Simulation summary

r²SCAN+rVV10 gives AgSbSe in Pnma an elongation of the equilibrium shape of 1.15, a flatness of the equilibrium shape of 1.05, a share of the equilibrium shape on its main form of face of 26 %, a mean surface energy of the equilibrium shape of 0.42 J/m², a formation energy of a 5 nm particle of 0.007 eV per atom and a sphericity of the equilibrium shape of 0.94.
r²SCAN gives Hf2ZrO in Cc a net magnetic moment of 0.00 μB/atom.
r²SCAN predicts that Al3CoTa2 in R-3m has a volume of 14.6 Å³/atom.
r²SCAN predicts that GaPtGe in F-43m has a shear modulus of 24 GPa and a Young's modulus of 68 GPa.
r²SCAN predicts that CdZr2B3 in P-3m1 has a density of 6.85 g/cm³, an energy above competing phases of 13 meV/atom, a cohesive energy of 5.99 eV/atom and a states at Fermi level of 0.17 per eV per atom.
r²SCAN+rVV10 gives Sr3BSbN2 in Pm-3m a net magnetic moment of 0.00 μB/atom.
r²SCAN gives Sr2MgTeO6 in I4/m a net magnetic moment of 0.00 μB/atom.
r²SCAN (on a learned potential's structures, which DFT didn't relax again where its forces were small, with any size correction from that potential's own relaxations) predicts that Bi2O3 in Fd-3m (ion: O, by: vacancy, charge: -2, directions: 1) (remark: here with no correction for the supercell's size) has a migration barrier for O²⁻ by vacancies along the easiest path of 0.32 eV.